According to rev-vdW-DF2, Ti on the Sc site (Ti_Sc) in trigonal Sc₂Ge₂S₅ [P3̄m1] (1 out of 8) has a lattice parameter along the a axis of 3.744 Å, a c of 15.15 Å, a mean distance between the dopant and its 6 nearest neighbours of 2.537 Å and a relative change in volume per atom of -1.130 %.

According to LDA, orthorhombic Ti₂N₂O(010) [Cmc2₁] (12.0 Å thick film) has an ionization potential of 4.86 eV.

According to r2SCAN+D3(BJ), a (112̄0)-oriented film of ordered Hg₀.₅Cd₀.₅Se (thickness ≈ 9 Å, Te substituted for the outermost Se) has a theoretical direct band gap of 1.464 eV.

According to r²SCAN, Ba2ZrHfO6 [P4/mmm] has an atomic volume of 14.7 Å3/atom.

According to GGA-PBE, rhombohedral Al₂CS(112̄0) [R3m] (6.9 Å thick film) has an E_surf of 1.17 J m-2.

According to PBE+D3(BJ), an atomically thin sheet of monoclinic ZnPTe₃ [C2/m] (2 layers thick) has an electron affinity (EA) of 4.40 eV.

According to revPBE, hexagonal TiMoS₄ [P6̄m2] (remark: doubtful) has a mean density of states in a window of roughly ±0.4 eV centred on EF of 0.206 states/eV per atom.

According to GGA-PBE, tetragonal Si₂GeC [P4̄m2] has a mean density of states in a window of roughly ±0.4 eV centred on EF of 0.181 states/eV per atom.

According to r²SCAN, In on the Al site (In_Al) in chalcopyrite Ga₀.₅Al₀.₅P (1 out of 8) (remark: doubtful: it includes the strain energy of another functional's geometry) has a ΔE_sub of 0.90 eV.

At the HSEsol level, cubic Ga₄PN₃ [P4̄3m] shows a theoretical energy band gap of 0.59 eV.

According to WC, hexagonal WRh₃(0001) [P6₃/mmc] (8.8 Å thick film) has a theoretical energy band gap of 0.00 eV.

According to LDA, the (100) surface of Ca3GaAl2Sb [Imm2] (4.3 Å film) has an electron work function of 3.69 eV.